Simulation summary

We ran DFT (r2SCAN) on HfGeO4 in I4_1/a, #88 and found that its calculated gap's slope with the logarithm of the volume is -5.72 eV, its gap's slope with pressure is 24.3 meV per GPa and its calculated least direct gap's slope with the logarithm of the volume is -5.35 eV.

When the lutetium oxide Lu2O3 in Ia-3, #206 is calculated with DFT (r2SCAN), the calculated gap's slope with the logarithm of the volume is -2.40 eV, the gap's slope with pressure is 14.7 meV per GPa and the calculated least direct gap's slope with the logarithm of the volume is -2.40 eV.

When Gd3CuO6 in P-1 is calculated with r2SCAN+U, the calculated gap's slope with the logarithm of the volume is -1.46 eV, the gap's slope with pressure is 11.2 meV per GPa, the calculated least direct gap's slope with the logarithm of the volume is -2.14 eV and the growth of the moments for 1% more volume is 0.02 %.

We ran r2SCAN+U on the calcium copper oxide CaCu3O4 in Pm-3n, #223 and found that its calculated gap's slope with the logarithm of the volume is -0.06 eV, its gap's slope with pressure is 0.4 meV per GPa, its calculated least direct gap's slope with the logarithm of the volume is -0.44 eV and its growth of the moments for 1% more volume is 0.10 %.